Task: estimate the transition-state theory on HSE06-D3(BJ)//r²SCAN+rVV10 result for the reaction O-H* + MoCl5 → O-MoCl4* + HCl at a full inhibitor layer of ethanol (bound by EtOH + OH* → C2H5O* + H2O; 3.4 per nm²), less one molecule per cell, on amorphous MoO3 with 4.1 OH per nm² (a model of molybdenum's native oxide) (1.46 nm² cell, gas at 10 Pa) (remark: not checked against measurements; a structure isn't fully relaxed; from a constrained structure, not a true saddle; its electronic state is in doubt; one patch of a glass that a learned potential made; the top may be a constrained point on the way into the layer; with estimated vibrations).
Answer: activation energy of the reaction from the adsorbed state, from the local Arrhenius slope at 400 °C 0.70 eV, log10 of the rate constant from the adsorbed state in s⁻¹ at 400 °C 8.7, log10(k$_{rev}$/s⁻¹) at 400 °C 10.8 and log10 of the probability of reaction per gas-surface collision at 400 °C -0.5

Q: What does LDA give for a 5-layer stack of WS2 in AbA CaC BcB CaC AcA stacking (stacking listed bottom to top, anions in uppercase) (remark: not checked against measurements)?
A: The VB edge position relative to E$_{vac}$ on the upper side is -5.297 eV and the conduction band minimum relative to the top vacuum level is -4.345 eV.

Q: What does r²SCAN + a Boltzmann size-effect model give for L12 Cu$_3$Au (monocrystalline, zero surface specularity, mean over crystallographic orientations) (remark: not checked against measurements; its bulk resistivity comes from a calculation that missed its lab check)?
A: The 295 K resistivity of a 5 nm-thick film is 11.1 μΩ cm, the 295 K resistivity of a 10 nm-thick film is 7.41 μΩ cm, the 295 K resistivity of a 20 nm-thick film is 5.34 μΩ cm and the 295 K resistivity of a 50 nm-thick film is 3.98 μΩ cm.

Task: estimate the r2SCAN result for polar orthorhombic (Pca21) Hf0.5Zr0.5O2 with Gd on 6.25% of the cation sites and Ta on 6.25% of the cation sites (stress-free, one quasi-random Hf14Zr14Gd2Ta2O64 cell, uniform polarization reversal with the polar and spacer layers swapping roles) (remark: the same calculation in r2SCAN+rVV10 missed its lab check; another path to the same state is lower; real films switch at far lower fields).
Answer: theoretical intrinsic coercivity from the steepest slope of the polarization-reversal path, forward 10.7 MV/cm and intrinsic coercive field from the maximum slope of the switching path, backward 11.4 MV/cm